DFT results

chalcopyrite magnesium germanium phosphide
functional: first-order quasi-harmonic phonons in HSE06 (with r2SCAN's k-mesh correction)
highest linear CTE in any direction at 300 K from HSE06: 6.6 ppm/K